According to DFT-PBE, a (11-20) film of GaP (about 8 Å thick, with Sb for the outermost P) has a calculated energy gap of 1.3 eV. At the HSE06@PBE level, ordered In₀.₅Ga₁.₅O₃ (Cm, No. 8) shows a calculated energy gap of 3.3 eV. Measurements on In0.5Ga1.5O3 (alloy) find a band gap of 4.55 eV (film). At the r²SCAN+rVV10 level, a sheet of CTe₂Ti₂ (I4/mmm, No. 139) (2 layers) shows a work function of 4.6 eV. According to rigid-ion Morse (force field), the (100) surface of Sr2ZrTiO6 (I4/m) (5.6 Å film) has a surface energy per unit area of 1.5 J/m². According to DFT-PBE, HfN₂W (P-6m2, No. 187) (remark: without LO-TO splitting) has a maximum zone-center phonon frequency (no LO-TO splitting) of 566 cm⁻¹. At the PBE+D3 level, Al₃As₂P (I-4m2, No. 119) shows a hole effective mass (harmonic mean over directions) of 0.275 m0. According to DFT-PBEsol, a (010) film of calcium magnesium silicide (CaMgSi) (about 9 Å thick) has an a of 7.391 angstrom, a b of 8.226 angstrom, a mean NN distance of 2.760 angstrom and a thickness t measured between outermost atomic centres of 6.748 angstrom. According to DFT-PBE, sulvanite-type copper tantalum selenide has an ε_s of 7. According to DFT-PBEsol, a sheet of Mo2TeS3 has an effective mass of electrons of 0.62 m0. According to PET-OMat-S (machine-learned potential), a (010)-oriented surface of discandium trisulfide (Sc₂S₃) (C2/m, No. 12) (16.4 Å film) has a surface energy per unit area of 0.5 J/m². According to DFT (LDA), a sheet of 1T-hafnium(IV) selenide (P-3m1, No. 164) (4 layers) has a calculated energy gap of 0.3 eV. When bulk HfSe2 (P-3m1) is measured, the band gap is 1.13 eV. According to DFT (LDA), a sheet of ClPPbTa (P3m1, No. 156) (2 layers) (remark: doubtful) has a work function of 4.2 eV. According to vdW-DF, a sheet of indium(II) telluride (InTe) (R3m, No. 160) (1 layer) has an effective mass of electrons of 0.16 m0. According to DFT-r2SCAN, ordered Hf₀.₇₅Zr₀.₂₅N (C2/m, No. 12) has a DOS near E_F (about ±0.2 eV) of 0.302 states/eV per atom. At the DFT-PBEsol level, neutral C on the Si site (next to 4 Ge) in CGe₂Si₃ (P3m1, No. 156) (24-atom cell) shows a DOS near E_F (about ±0.4 eV) of 0.133 states/eV per atom. According to DFT-r2SCAN, a C-for-N substitution (site 2 of 3) in N₆NbTi₅ (P-3m1, No. 164) (4.17% C) has an a of 3.017 angstrom, a c of 14.86 angstrom, a mean dopant-site bond length (CN = 6) of 2.106 angstrom and a lattice volume change on a per-atom basis of 0.326 %.